Calculated properties

Within RS-DDH, monoclinic CsGaH₂ (space group P2₁/m) is found to have a computed band gap Eg of 1.61 eV.